formula & method & remark & upper-terrace diffusion barrier (hopping) [eV] & hop barrier for an adatom attached at the step's foot, moving along the step [eV] & step-edge crossing barrier for a downward hop, referenced to the adatom at the upper edge [eV] & step-edge (Ehrlich–Schwoebel) barrier for interlayer hopping, descent saddle minus terrace saddle [eV] & activation energy for step descent via the exchange mechanism, starting at the upper edge [eV] & ΔEES for the exchange mechanism, ETS(descent) − ETS(terrace) [eV] \\
\hline
single Cu adatom at a B step (with a triangular microfacet) of fcc Co(111) & r2SCAN+rVV10 & this method missed its lab check on barriers & 0.061 & 0.260 & 0.517 & 0.499 & 0.210 & 0.192 \\
a single Al adatom at an A step (with a square microfacet) of Cu(111) & PBEsol & the same calculation in r2SCAN+rVV10 missed its lab check on barriers & 0.042 & 0.333 & 0.468 & 0.413 & 0.157 & 0.102 \\
single Rh adatom at an Ru-substituted A-type step of Rh(111), with every second edge atom replaced by Ru & PBEsol & the same calculation in r2SCAN+rVV10 missed its lab check on barriers; the added element's arrangement is assumed & 0.286 & 0.931 & 0.589 & 0.086 & 0.432 & -0.071 \\
lone iridium adatom at a B step on Ir(111) whose edge has bismuth in every second site & RPBE & the same calculation in r2SCAN+rVV10 missed its lab check on barriers; the adatom is metastable, as it's lower once it enters or rearranges the surface; it may sink or react before it hops; the added element's arrangement is assumed & 0.300 & 0.951 & 1.367 & 0.968 & 0.601 & 0.201 \\
Ir/Ru(0001) (single adatom, B step, triangular microfacet) & PBEsol & the same calculation in r2SCAN+rVV10 missed its lab check on barriers & 0.622 & 0.838 & 0.475 & 0.068 & 0.586 & 0.179 \\
isolated Rh adatom at a close-packed step edge of Mo(110) & r2SCAN+rVV10 & this method missed its lab check on barriers; the slab's magnetism may be an artefact & 0.730 & 0.519 & 1.154 & 0.721 & 1.029 & 0.595 \\
single adatom of Au at a step of type A (square microfacet) on Al(111) & r2SCAN+rVV10 & this method missed its lab check on barriers & 0.140 & 0.509 & 0.214 & 0.044 & 0.013 & -0.157 \\